Calculated properties

We ran optB88-vdW on B2NP in P-4m2 (+4.5% axial strain in the [001] direction) and found that its calculated lowest direct bandgap is 0.861 eV. We ran DFT (r2SCAN) on AlBN2 in R3m and found that its calculated lowest direct bandgap is 4.618 eV. Measurements on BeTe (F-43m) find a smallest direct gap of 4.1 eV (298 K). When BeTe in F-43m is calculated with GW (G0W0@LDA), the calculated lowest direct bandgap is 4.653 eV. When AlSb (F-43m) is measured, the smallest direct gap is 2.2 eV. When AlSb in F-43m is calculated with DFT (LDA), the calculated lowest direct bandgap is 1.518 eV.